- Si₂H₆ adsorbed on single-layer WS₂ without a substrate, coverage 0.72 per nm², intact: r2SCAN+rVV10 ΔE_vac on adsorption -0.01 eV